## Mg$_6$Rh$_4$ZnCdSi$_4$ (No. 8)
SG4 results
calculated band-gap energy: 0.00 eV

## MgMn$_2$Rh$_3$ (No. 123)
DFT (PBEsol) results
remark: doubtful: two programs disagree under PBEsol
real refractive index (589 nm): 3.047

## Mo$_4$Al (No. 87)
PET-OMat-S (machine-learned potential) results
volume: 15.6 A^3/atom

## AuAl (P21/m)
HSE06 hybrid DFT results
E$_{form}$: -0.41 eV atom⁻¹
measured: AuAl (phase not stated): formation enthalpy = -77.4 kJ/mol (assumed ordered)

## Cd$_3$SnSe$_2$Te$_2$ (No. 99)
r2SCAN meta-GGA results
density: 6.745 g/cm^3
mean nearest-neighbour distance: 2.873 Å
cell parameter a: 4.225 Å
unit-cell edge length c: 11.98 Å
average Cd-site bond length (6 nearest neighbors): 2.991 Å

## C$_6$H$_8$N$_8$O$_8$ (No. 12), P = 1.5 GPa
HSE06+D3 results
calculated band-gap energy: 1.69 eV

## V$_2$Ir (No. 227)
HSE06 hybrid DFT results
calculated band-gap energy: 0.00 eV
measured: V2Ir (phase not stated): band gap = 0 eV (a metal, no gap)

## Cs$_3$SO$_4$Cl (No. 215)
SevenNet-l3i5 (machine-learned potential) results
remark: without LO-TO splitting
maximum zone-center phonon frequency (no LO-TO splitting): 997 cm⁻¹

## Zn$_2$Hg$_2$Se$_3$S (No. 6)
r2SCAN meta-GGA results
volume: 25.1 A^3/atom

## Sn$_9$Si$_7$ (No. 156)
r2SCAN meta-GGA results
density of states within about 0.4 eV of the Fermi energy: 0.143 states/eV per atom

## Mn$_2$FePt$_9$ (No. 164)
PBEsol+SOC results
net magnetic moment μ: 1.06 μB per atom

## YLuSn (No. 129)
PET-OMAD-S (machine-learned potential) results
remark: without LO-TO splitting
maximum zone-center phonon frequency (no LO-TO splitting): 146 cm⁻¹